Calculated properties

RPBE on r2SCAN geometries predicts that V solute in MoN in No. 62 (element-rich limits at μ_i = μ_i(pure element) or where a vacancy formation energy reaches zero, other compounds neglected) (remark: the same calculation in r2SCAN missed its lab check; the perfect host can distort, which makes this less sure; this route is in doubt) has a Mo-rich equilibrium activation enthalpy of diffusion via V_Mo, with its most stable site as the zero of energy of 2.81 eV and an activation energy for Mo-vacancy-mediated diffusion at equilibrium under N-rich conditions, referenced to the most stable site of 2.37 eV.